First-principles data

Q: What does LDA give for a neutral hydrogen interstitial (Hᵢ) in AsOF [P2₁, no. 4] (supercell of 36 atoms)?
A: The net spin magnetisation per cell is 1 μ_B and the highest spin moment of any atom is 0.149 μ_B.

Q: What does r²SCAN+D3(BJ) give for a silicon atom occupying a nitrogen lattice site (Si(N)) (site 1 of 3) in Ga₃AlN₃P [Pm, no. 6] (1 of 12 replaced)?
A: The net spin magnetisation per cell is 1 μ_B and the highest spin moment of any atom is 0.212 μ_B.

Q: What does SCAN+rVV10 give for neutral antisite phosphorus on the palladium sublattice (P(Pd)) in Rb₂PdP₂ [Cmcm, no. 63] (supercell of 30 atoms)?
A: The net spin magnetisation per cell is 0.999 μ_B and the highest spin moment of any atom is 0.173 μ_B.

Q: What does PBEsol give for Hg substituting for Tl in GdTlSe2 [R-3m] (1 in 7) (remark: doubtful)?
A: The net spin magnetisation per cell is 49 μ_B and the highest spin moment of any atom is 6.936 μ_B.

Task: estimate the MGGAC result for As substituting for S (site 4 of 4) in Hf2SnS4Se2 [P3m1] (1 in 16).
Answer: net spin magnetisation per cell 0.980 μ_B and highest spin moment of any atom 0.280 μ_B

Task: estimate the HISS result for a hafnium atom occupying a vanadium lattice site (Hf(V)) in MgCu₂V₂O₈ [C2/m, no. 12] (1 of 4 replaced) (remark: not the ground state).
Answer: net spin magnetisation per cell 3 μ_B and highest spin moment of any atom 0.755 μ_B

Q: What does PBEsol give for a cadmium atom occupying a thallium lattice site (Cd(Tl)) in LuTlS₂ [R-3m, no. 166] (1 of 7 replaced) (remark: doubtful)?
A: The net spin magnetisation per cell is 0.406 μ_B and the highest spin moment of any atom is 0.106 μ_B.

Task: estimate the LDA result for an arsenic atom occupying a selenium lattice site (As(Se)) in antifluorite disodium selenide (1 of 8 replaced).
Answer: net spin magnetisation per cell 1 μ_B and highest spin moment of any atom 0.259 μ_B

Task: estimate the EV93 result for neutral antisite iron on the sulfur sublattice (Fe(S)) in RbFeS₂O₈ [P-3, no. 147] (supercell of 36 atoms) (remark: not the ground state; doubtful: the moment doesn't fit the electron count, so bands are partly filled on this k-mesh).
Answer: net spin magnetisation per cell 15.12 μ_B and highest spin moment of any atom 3.981 μ_B

Q: What does PBEsol give for a silver atom occupying a magnesium lattice site (Ag(Mg)) in Cs₃MgH₅ [I4/mcm, no. 140] (1 of 4 replaced) (remark: doubtful: the moment doesn't fit the electron count, so bands are partly filled on this k-mesh)?
A: The net spin magnetisation per cell is 0.890 μ_B and the highest spin moment of any atom is 0.177 μ_B.

Task: estimate the PBEsol result for Pb substituting for Tl (site 1 of 2) in KNaTl2Br4 [P2/m] (1 in 8).
Answer: net spin magnetisation per cell 0.999 μ_B and highest spin moment of any atom 0.235 μ_B

Q: What does DD-r²SCANH give for a neutral O vacancy (site 2 of 4) in NaNbO3 [Pmc21] (40-atom cell) (remark: doubtful)?
A: The net spin magnetisation per cell is 0.000 μ_B.

Task: estimate the PBEsol result for a neutral O vacancy (next to 1 Mn and 2 Ti) in TiMnO4 [P21/c] (36-atom cell) (remark: doubtful: the moment doesn't fit the electron count, so bands are partly filled on this k-mesh).
Answer: net spin magnetisation per cell 0.676 μ_B and highest spin moment of any atom 2.895 μ_B

Q: What does r²SCAN+D4 give for N substituting for O in BaP2O4H4 [Ccce] (1 in 16)?
A: The net spin magnetisation per cell is 1 μ_B and the highest spin moment of any atom is 0.552 μ_B.

Q: What does r2SCAN give for a zirconium atom occupying a barium lattice site (Zr(Ba)) in barium nickel trioxide (BaNiO₃) [P6₃mc, no. 186] (1 of 6 replaced)?
A: The net spin magnetisation per cell is 2 μ_B and the highest spin moment of any atom is 0.636 μ_B.

Task: estimate the r²SCAN+D3(BJ) result for a neutral F interstitial in MgTe [R-3m] (28-atom cell) (remark: doubtful: the moment doesn't fit the electron count, so bands are partly filled on this k-mesh).
Answer: net spin magnetisation per cell 0.750 μ_B and highest spin moment of any atom 0.081 μ_B

Q: What does MVS give for a bismuth atom occupying a titanium lattice site (Bi(Ti)) in Ruddlesden–Popper Sr₃Ti₂O₇ (1 of 8 replaced) (remark: doubtful: the moment doesn't fit the electron count, so bands are partly filled on this k-mesh)?
A: The net spin magnetisation per cell is 0.795 μ_B and the highest spin moment of any atom is 0.197 μ_B.

Task: estimate the HSE06 result for a sulfur atom occupying an oxygen lattice site (S(O)) (next to 1 Nb and 2 V) in VNbO₄ [I-4m2, no. 119] (1 of 20 replaced).
Answer: net spin magnetisation per cell 10 μ_B and highest spin moment of any atom 1.630 μ_B

Task: estimate the MVS result for Sb substituting for Se in Ba4SeTe3 [Cmmm] (1 in 4).
Answer: net spin magnetisation per cell 0.998 μ_B and highest spin moment of any atom 0.303 μ_B

Q: What does r²SCAN+D4 give for a selenium atom occupying a nitrogen lattice site (Se(N)) (site 2 of 2) in orthorhombic magnesium silicon nitride [Pna2₁, no. 33] (Se doping level: 3.12%)?
A: The net spin magnetisation per cell is 1 μ_B and the highest spin moment of any atom is 0.138 μ_B.

Q: What does TM give for a neutral tellurium monovacancy (V(Te)) (next to 6 Pb) in Pb₃SnSe₂Te₂ [P4mm, no. 99] (supercell of 32 atoms) (remark: doubtful)?
A: The net spin magnetisation per cell is 0.282 μ_B and the highest spin moment of any atom is 0.032 μ_B.

Q: What does PBEsol+SOC give for Zn substituting for B in CrGaB2O6 [R-3] (1 in 8)?
A: The net spin magnetisation per cell is 11 μ_B, the highest spin moment of any atom is 2.743 μ_B and the largest magnitude of the atomic orbital moment μL is 0.036 μ_B.

Task: estimate the r²SCAN+D3(BJ) result for a vanadium atom occupying a germanium lattice site in Ag₂In₂GeSe₆ [Cc, no. 9] (1 of 4 replaced).
Answer: net spin magnetisation per cell 1 μ_B and highest spin moment of any atom 1.049 μ_B

Task: estimate the r2SCAN result for an iodine atom occupying a sulfur lattice site (I(S)) (site 3 of 3) in copper zinc tin sulphide (Cu₂ZnSnS₄) [Pmn2₁, no. 31] (1 of 16 replaced) (remark: doubtful: two programs disagree under PBEsol).
Answer: net spin magnetisation per cell 0.926 μ_B